Calculations on a Zr atom (in C7H11NZr; bonded to N and 5 C, and to 3 O of the surface) of the adsorbed product of the step O-H* + O-Zr(C5H5)(NMe2)2* → (O)2Zr(C5H5)(NMe2)* + HNMe2 (earlier: ZrCp(NMe2)3 binds at O-H and loses NMe2 as HNMe2) on hydroxyl-covered hexagonal La₂O₃(0001) bearing 10.0 OH groups per square nanometer (coverage 0.83 per nm²) with r²SCAN ΔSCF on r²SCAN+rVV10 geometries (remark: not checked against measurements; one of several forms of this termination; the surface is metastable, as it has a lower form; the product may have lower forms; less sure for a transition metal in a compound) yield an initial-state part of the Zr 3d5/2 shift (relative to Zr bonded to 3 N and 5 C in gaseous ZrCp(NMe2)3) of -0.65 eV.